DFT results

DFT (r2SCAN) run on Zr_Ge-doped rutile-type GeO2 (P42/mnm) at 2.08% Ge-site occupancy (7.5×10^20 cm^-3), periodic array of neutral dopants, at the undoped r2SCAN lattice, site symmetry mmm (remark: not checked against measurements) finished: average first-shell distance around zirconium = 2.037 Å, shortest nearest-neighbour bond length at the zirconium atom = 2.036 Å, longest bond distance from Zr to its first coordination shell = 2.038 Å, Zr offset from the regular lattice position = 0.00 Å, average first-shell distance around the replaced atom in the undoped lattice = 1.888 Å
DFT (r2SCAN) run on anatase TiO2 (I41/amd) containing 1.8×10²¹ cm⁻³ substitutional Zr on Ti sites (6.25% site fraction), neutral dopant in a -42m configuration, repeated periodically, cell clamped at the dopant-free r2SCAN lattice (remark: not checked against measurements) finished: average first-shell distance around zirconium = 2.049 Å, shortest nearest-neighbour bond length at the zirconium atom = 2.017 Å, longest bond distance from Zr to its first coordination shell = 2.113 Å, Zr offset from the regular lattice position = 0.00 Å, average first-shell distance around the replaced atom in the undoped lattice = 1.951 Å